First-principles data

Crystal	Space group	Theory	Calculated electronic band gap [eV]
FePdNi<sub>2</sub>	P4/mmm	MS1	0.00